{"formula": "BeMnF4", "sg": "I41/a", "xc": "r²SCAN+U", "net magnetic moment μ [μB/atom]": 0.83}
{"formula": "BaMgCl4", "sg": "I41/a", "xc": "r²SCAN+rVV10", "net magnetic moment μ [μB/atom]": 0.00}